r2SCAN run on Cd4SeTe3 (P3m1), +1% biaxial strain in the (0001) plane finished: directional harmonic mean hole mass ⟨1/mh*⟩⁻¹ = 0.236 m₀, E_strain = 1.183 meV per atom, average in-plane stress (σxx + σyy)/2 (tensile > 0) = 0.700 GPa
RPBE run on hcp vanadium (P6_3/mmc, #194) finished: density of states N(E) averaged over approximately EF ± 0.2 eV = 1.863 states/eV per atom
PBEsol run on HfZr3O8 (Pmm2, #25) finished: a-axis lattice constant = 3.579 Å, unit cell dimension b = 7.155 Å, c lattice constant = 5.165 Å, crystallographic density Dx = 7.285 g/cc, average distance from each atom to its closest neighbor = 2.070 Å, minimum distance from Hf to its nearest neighbors = 2.062 Å
rVV10 run on WMoO6 (Pm, #6), +1.2% axial strain in the [010] direction (remark: without LO-TO splitting) finished: maximum zone-center phonon frequency (no LO-TO splitting) = 1001 cm^-1